Calculated properties

Calculations on gaseous IrCp(thf) (name: (cyclopentadienyl)(tetrahydrofuran)iridium) with G0W0@ωB97X-D3(BJ)//ωB97X-D3(BJ) (remark: not checked against measurements; a ground state's spin is unsure) yield an electron binding energy of occupied level 19, numbered downward from the highest with degenerate levels taken together of 15.6 eV, an electron binding energy of occupied level 20, numbered downward from the highest with degenerate levels taken together of 15.7 eV, an electron binding energy of occupied level 21, numbered downward from the highest with degenerate levels taken together of 17.0 eV, an electron binding energy of occupied level 22, numbered downward from the highest with degenerate levels taken together of 17.4 eV, an electron binding energy of occupied level 23, numbered downward from the highest with degenerate levels taken together of 17.8 eV and an electron binding energy of occupied level 24, numbered downward from the highest with degenerate levels taken together of 17.8 eV.